DFT results

An O atom (bonded to 1 In and 2 Ga; 3.85 Å from the defect) at interstitial H (charge -1; as a hydroxyl; nearest metals Ga at 2.7 Å, In at 2.8 Å, In at 2.8 Å, Zn at 2.9 Å and In at 2.9 Å) in glassy InGaZnO4 was studied in DFT (r2SCAN) (remark: such values missed their lab check; a learned potential made the glass; it may ionize in a larger cell; metals trap two of the electrons, and in HSE06 such forms are almost never as stable as charge +1), where its quadrupole coupling C_Q of ¹⁷O equals 5.50 MHz and its field-gradient asymmetry η equals 0.15.